Q: What does PBEsol ΔSCF on r2SCAN+rVV10 geometries give for a surface Ta atom (bonded to 4 N, and to C of the adsorbate; 0.7 Å below the adsorbate-free surface's top heavy atom; one of 2 alike) beside reacted CF2 (split into C (on N and Ta) and 2 × F (on Ta)) on clean, distorted cubic TaN(100) surface (adsorbed at a surface density of 0.65 × 10¹⁴ per cm²) (remark: its lab check passed, but had no case like this; the thin slab distorts; the surface is metastable, as it has a lower form; the slab is probably too thin, so it may be 0.4 eV off; its calibration, in a metal, may not carry over; other products may be lower)?
A: The core-level Ta 4f7/2 binding energy (from the Fermi level, calibrated to one measured line) is 23.45 eV.

Q: What does PBEsol ΔSCF on r2SCAN+rVV10 geometries give for a surface Ta atom (bonded to 10 Ta, and to Si of the adsorbate; level with the adsorbate-free surface's top heavy atom) beside the adsorbed product of the step SiH2Cl* → SiH2* + Cl* (earlier: SiH2Cl2 dissociates at its bond to Cl) on Ta(110) (clean surface) (adsorbed at a surface density of 0.81 × 10¹⁴ per cm²) (remark: its lab check passed, but had no case like this; the product may have lower forms)?
A: The core-level Ta 4f7/2 binding energy (from the Fermi level, calibrated to one measured line) is 21.77 eV and the core-level Ta 4f7/2 binding-energy shift (relative to the substrate's own line) is 0.20 eV.